Computed values

scalar-relativistic r2SCAN predicts that an isolated He⁰–Hf⁰ atom pair (spin-polarized (unrestricted), lowest state found) has a ⟨S²⟩(R = 0.8 Å) of 2.01, a ⟨S²⟩(R = 0.9 Å) of 2.01, a ⟨S²⟩(R = 1 Å) of 2.01, a ⟨S²⟩(R = 1.1 Å) of 2.01, a ⟨S²⟩(R = 1.2 Å) of 2.01 and a ⟨S²⟩(R = 1.3 Å) of 2.02.
r2SCAN + Boltzmann transport with a constant mean free path gives monoclinic Al4Mo in Cm, no. 8 (r2SCAN cell and atomic positions, with b > a > c) (remark: not checked against measurements) a transverse Lorentz-force magnetoresistance Δρ/ρ (mean over three axes, B × MFP = 100 T nm) of 1.1 %, a transverse Lorentz-force magnetoresistance Δρ/ρ (mean over three axes, B × MFP = 1000 T nm) of 40 %, a longitudinal orbital magnetoresistance Δρ/ρ at Bℓ = 100 T nm, averaged over three axes of 0.41 % and a longitudinal orbital magnetoresistance Δρ/ρ at Bℓ = 1000 T nm, averaged over three axes of 13 %.
r2SCAN predicts that Y at the In position in c-diindium trioxide (charge state 0, at the In site coordinated by 6 O at 2.13–2.23 Å) (remark: such values missed their lab check, which had only other elements) has an initial-state In 3d core-level binding-energy shift relative to the perfect crystal, averaged over 6 atoms 3.4 Å from the defect center of 0.01 eV, an In 3d binding energy shift relative to defect-free bulk in the initial-state approximation (single atom 3.9 Å from the defect centre) of 0.02 eV and an In 3d binding energy shift relative to defect-free bulk in the initial-state approximation (single atom 5.1 Å from the defect centre) of -0.04 eV.
HSE06 gives a complex of N at the O position and C at the O position in alpha-aluminum(III) oxide in R-3c, no. 167 (charge 0, spin 1/2, about C1 symmetry, nucleus: Al with 5 O at 1.84 to 2.01 Å and 1 N at 1.92 Å, 2.81 Å from the atom with the most spin) (remark: the sign means little, as η is near 1) an e²qQ/h of ²⁷Al of 4.52 MHz and a η of 0.94.
scalar-relativistic r2SCAN gives an isolated pair of neutral Ta and Ir atoms (lowest electronic state found) a highest occupied orbital eigenvalue εH at 0.45 Å of -3.25 eV, a highest occupied orbital eigenvalue εH at 0.5 Å of -4.15 eV, a highest occupied orbital eigenvalue εH at 0.6 Å of -3.43 eV, a highest occupied orbital eigenvalue εH at 0.7 Å of -3.69 eV, a highest occupied orbital eigenvalue εH at 0.8 Å of -4.43 eV and a highest occupied orbital eigenvalue εH at 0.9 Å of -4.62 eV.
LAK on r2SCAN geometries predicts that an O atom (neighbours Ga at 1.88 Å (which has 4 O), Ga at 1.96 Å (4 O), In at 2.16 Å (6 O), In at 2.44 Å (4 O); 4.36 Å from the defect) at an O vacancy holding one H (charge 0; as H on metal; the missing O was bonded to 1 Ga and 2 Zn; nearest metals Ga at 1.7 Å, Zn at 2.1 Å, In at 2.6 Å, Zn at 3.0 Å and Zn at 3.4 Å) in amorphous form of InGaZnO4 (remark: a learned potential made the glass; this form is never the stable one in HSE06) has a site-projected s spin magnetisation (PAW sphere) of 0.010 electrons and a p-projected spin density integrated over the atomic PAW sphere of 0.057 electrons.
ωB97M-V//ωB97X-D3(BJ) predicts that gaseous Ir(PMe3)⁻ (singlet, anion of: (trimethylphosphine)iridium) (remark: a ground state's spin is unsure; more diffuse functions might bind the anion more; the ion is at best metastable) has a S–T gap E_triplet − E_singlet (without ZPVE) of 0.02 eV.
r2SCAN gives a Zn interstitial defect in aluminium arsenide a Q_Bader(Zn), q = +2 of 0.62 e and a Q_Bader(Zn), q = 0 of -0.29 e.
ωB97X-D3(BJ) gives the gas-phase abstraction ZrCl4 + SiH3 → ZrCl3 + SiH3Cl a Hirshfeld partial charge on the Zr atom of the first product of 0.58 e, a Si-Cl distance (new bond, second product) of 2.05 Å, a Si-Cl Mayer BO (bond formed, product 2) of 1.13 and a Hirshfeld atomic charge of Si in the second reaction product of 0.34 e.
optB88-vdW//rev-vdW-DF2 predicts that CH3N(CH)CH2 on Mo(110) (remark: the same calculation in rev-vdW-DF2 missed its lab check) has a formation energy w.r.t. CH4(g) + NH3(g) + H2(g) of 2.00 eV.
CCSD(T)//ωB97X-D3(BJ) predicts that NClBr → NBr + Cl (gas phase) (remark: not checked against measurements) has a bond dissociation energy at 0 K of 2.00 eV.
B2GP-PLYP-D3(BJ)//ωB97X-D3(BJ) predicts that RuH(PF3)4 → Ru(PF3)4 + H (gas phase) (remark: not checked against measurements) has a bond dissociation energy at 0 K of 2.59 eV.
PBEsol gives Ca-doped polar orthorhombic HfO2 (Pca2₁) with Ca on 3.12% of cation sites and charge-compensating vacancies on 1.56% of O sites (-1% biaxially strained (001) film, disorder represented by a single Hf31CaO63 SQS, concerted polarization flip via Pbcm as the oxygens pass between cations from one side of their plane to the other) (remark: not checked against measurements) a polarization switching barrier of 160.0 meV per formula unit, a ΔE(reversed − initial), same dopant site occupancy of -0.1 meV per formula unit and a spontaneous polarisation along c, taken as half the switched charge of 65.8 μC/cm².
r2SCAN+rVV10 gives the reaction O-H* + MoO2Cl2 → O-MoO2Cl* + HCl at a full inhibitor layer of butylphosphonic acid (bound by BuPO3H2 + OH* → PC4H10O3* + H2O; 3.4 per nm²), less one molecule per cell, on amorphous SiO2 surface with an OH density of 4.1 nm⁻² (cell footprint 1.45 nm²) (remark: an unconfirmed saddle; one patch of a glass that a learned potential made; the slab has a lower form) a partial charge of the reacting O atom at the transition state from Bader analysis of -1.45 e, a partial charge of the reacting H atom at the transition state from Bader analysis of 0.49 e, a partial charge of the reacting Mo atom at the transition state from Bader analysis of 2.63 e and a partial charge of the reacting Cl atom at the transition state from Bader analysis of -0.53 e.
ωB97M-V without VV10//ωB97X-D3(BJ) predicts that gaseous Ga(NH2)3 (name: triamidogallium) (remark: not checked against measurements) has a mean static electronic polarizability volume α′ of 8.25 Å3.
transition-state theory on RPBE//r2SCAN+rVV10 predicts that the etch step (*N)2(*NH)Si(OCH3) + HF(g) + H2O(g) → (*N)2SiF(OCH3)···*NH2 + H2O(g) (HF adding across the Si-N back bond (to *NH), with H2O as the proton's relay) on β-Si3N4(0001) surface with 6.0 NH2 groups and 6.0 NH groups per nm² (computational cell spanning 1.50 nm² in the surface plane) (remark: r2SCAN+rVV10 missed its lab check on barriers; the products lie above the transition state) has a base-10 logarithm of the first-order rate constant in s⁻¹ for reaction of the adsorbed reactant at 25 °C of -11.4, a base-10 logarithm of the first-order rate constant in s⁻¹ for reaction of the adsorbed reactant at 250 °C of -1.3 and a base-10 logarithm of the first-order rate constant in s⁻¹ for reaction of the adsorbed reactant at 600 °C of 4.0.
ωB97M(2)//PBE0-D3(BJ) predicts that the gas-phase reaction Si(NMe2)3(O2CH) → SiH(NMe2)3 + CO2 (remark: not checked against measurements) has a one-step enthalpy of the transition state relative to the reactants at 298 K of 225.2 kJ/mol.
PBE0-D3(BJ)//ωB97X-D3(BJ) predicts that gaseous FeCp(SiH3)(CO) (name: carbonyl(cyclopentadienyl)(silyl)iron) (remark: not checked against measurements) has a vertical IP of 7.71 eV, a vertical electron affinity of 1.15 eV, an adiabatic electron affinity (EA_a) of 1.51 eV and a VDE of the anion of 1.68 eV.
r2SCAN+rVV10 gives substitutional N at the Cl site in a freestanding β-ZrNCl monolayer a thermodynamically stable charge state with the Fermi level at mid-gap of 0.00 e.
r2SCAN-D4//ωB97X-D3(BJ) gives the gas-phase ion-pair formation e⁻ + Ni(dmap)2 → Ni(dmap)⁻ + dmap⁺ (rearranged) + e⁻ (dmap: 1-dimethylamino-2-propoxo) (remark: not checked against measurements; a ground state's spin is unsure) a thermodynamic energy threshold E_thr at 0 K of 9.15 eV.
transition-state theory on RPBE//r2SCAN+rVV10 gives the etch step CF4(g) → CF2 (on 1 O) + 2 F (each on 1 Ti) (CF4 breaking its C-F bond) on bare TiO2-terminated tetragonal SrTiO3(001) (simulation cell with a 1.21 nm² cross-section parallel to the surface) (remark: not checked against measurements) a log10 of the rate of passing over the activation barrier in s⁻¹ per available site, gas reactant at 1 Torr, 25 °C of -42.7, a log10 of the rate of passing over the activation barrier in s⁻¹ per available site, gas reactant at 1 Torr, 250 °C of -23.7 and a log10 of the rate of passing over the activation barrier in s⁻¹ per available site, gas reactant at 1 Torr, 600 °C of -13.3.
PBEsol + Boltzmann transport with a constant relaxation time gives MgPd2 in Pnma (r2SCAN structure, axes b < a < c) (remark: the same calculation in r2SCAN missed its lab check on Hall coefficients for a constant mean free path; so anisotropic that a polycrystal's value can lie far from the mean) an initial slope dρ_H/dB of the ordinary Hall resistivity for B ∥ a at 295 K (negative if electron-like) of -4.82 ×10⁻¹⁰ m³/C, an ordinary RH at 295 K (H ∥ b, low-field limit, negative if electron-like) of -3.35 ×10⁻¹⁰ m³/C, an ordinary Hall resistivity per unit field ρH/B at 295 K for weak B along c (negative for electron-like conduction) of -2.40 ×10⁻¹⁰ m³/C and a 295 K ordinary Hall coeff. (low field, avg. over directions, − for electrons, + for holes) of -3.52 ×10⁻¹⁰ m³/C.
r2SCAN+rVV10 gives the reaction Zr* + 4 F* + Zn(C2H5)2(g) → ZrF3(C2H5)(g) + ZnF(C2H5)(g) at the added Zr atom (originally bonded to 6 F) on β-ZrF4(100) carrying one extra ZrF4 formula unit (simulation cell with a 1.54 nm² cross-section parallel to the surface) (remark: this method missed its lab check on which materials etch) an overall reaction energy per removed atom of 3.15 eV.
CCSD(T)//ωB97X-D3(BJ) predicts that TeCl⁺ formation from gas-phase TeOCl (e⁻ + TeOCl → TeCl⁺ + O + 2e⁻) (remark: not checked against measurements) has a thermodynamic energy threshold E_thr at 0 K of 12.48 eV.
ωB97M-V/SMD//B3LYP-D4 predicts that the aqueous cleavage of the Ge-Si bond of Ge(OSiH3)(SiH3)2-SiH3 (a cluster model of SiGe under its native oxide) by HF (3 further explicit waters, etchant at 1 mol/L, direct path with no adduct) (remark: this method missed its lab check) has a ΔGRC relative to isolated reactants (T = 25 °C) of 29.7 kJ/mol, a free-energy barrier from the separated reactants at 25 °C for forming Ge–F and breaking Ge–Si with 3 H transfers of 153.5 kJ/mol and a Gibbs free energy of the product complex relative to the separated reactants at 25 °C of -3.9 kJ/mol.
r2SCAN+rVV10 predicts that the reaction Cl* + H* → HCl(g) (recombinative desorption) at two neighbouring atoms of a step's edge (Ge-Cl and Ge-H) on Si(001)-(2×1):H surface with SB steps of the nonrebonded type, bare only at the reaction site (cell cross-section 4.73 nm² parallel to the surface) (remark: this method missed its lab check on barriers; a spin crossing wasn't calculated; a state with two lone dangling bonds may have a lower, spin-polarized form; the saddle may be that of another motion) has a barrier height of 2.25 eV and a backward barrier from the adsorbed products of 0.09 eV.
CCSD(T)//PBE0-D3(BJ) gives the gas-phase reaction LaCl3 → LaCl2 + Cl (remark: not checked against measurements) a reaction enthalpy for bond cleavage at 298 K of 507.9 kJ/mol.
LC-ωPBE-D3(BJ)/SMD//B3LYP-D4 gives aq. H2O2 oxidation of SiH(SiH3)2-GeH3 (Si-Ge bond, SiGe cluster model) (multistep oxidation in 1 M etchant with 3 extra explicit solvent waters) (remark: this method missed its lab check; ωB97M-V's barriers for Ge and SiGe are far above those from measured etch rates) a Gibbs free energy barrier at 25 °C (largest rise from the reactants or any preceding minimum) of 155.3 kJ/mol and a log10 of the reaction rate per bond in 1/s from the Eyring equation at 25 °C with 1 M etchant of -14.4.
LAK ΔSCF on r2SCAN geometries gives a Zn atom (with a share of the trapped electrons; neighbours O at 1.96, 2.00 and 2.15 Å; nearest metal Zn at 2.60 Å; 1.76 Å from the defect) at an O vacancy holding one H (charge -1; as H on metal; the missing O was bonded to 1 In and 3 Zn; nearest metals Zn at 1.5 Å, Zn at 1.8 Å, In at 2.0 Å, Zn at 2.5 Å and Zn at 3.1 Å) in amorphous InZnO_x (In/Zn = 1/3) (remark: not checked against measurements; a learned potential made the glass; it may ionize in a larger cell; metals trap two of the electrons, and in HSE06 such forms are almost never as stable as charge +1; without the cell's charged background, about 0.2 eV higher per unit of positive charge) a Zn 2p BE shift vs. mean Zn BE of the defect-free film of 0.12 eV.
optB86b-vdW predicts that a stack of two identically oriented BN monolayers gliding from the Ab Bc to the Ab Ca arrangement (+4% in-plane biaxial strain, sites labeled bottom to top, uppercase for anions and lowercase for cations) (remark: not checked against measurements; sensitive to the choice of valence shells) has a shear domain wall energy (Frenkel-Kontorova model) of 0.737 eV/nm, an energy per unit length of a tensile strain soliton (FK model) of 1.108 eV/nm and a domain wall (DW) width (tensile type, Frenkel-Kontorova estimate) of 9.33 nm.
r2SCAN-D4//ωB97X-D3(BJ) gives the gas-phase dissociative ionization e⁻ + GaMe(SMe) → GaMe + SMe⁺ + 2 e⁻ (remark: not checked against measurements) a thermodynamic energy threshold E_thr at 0 K of 11.07 eV.
r2SCAN+rVV10 gives a short-circuited SrMoO3/BaTiO3/SrMoO3 (001) capacitor with a tetragonal P4mm film and SrO-terminated electrodes (17 cation planes thick, ending in TiO2, cubic perovskite SrMoO3 strained to fit the film, abrupt single-domain model, planes counted from the interface that the polarization points away from) (remark: not checked against measurements) a cation ⟨q_Bader⟩ in cation layer 1 of 2.29 e, a cation ⟨q_Bader⟩ in cation layer 2 of 1.56 e, a cation ⟨q_Bader⟩ in cation layer 3 of 2.30 e, a cation ⟨q_Bader⟩ in cation layer 4 of 1.56 e, a cation ⟨q_Bader⟩ in cation layer 5 of 2.30 e and a cation ⟨q_Bader⟩ in cation layer 6 of 1.56 e.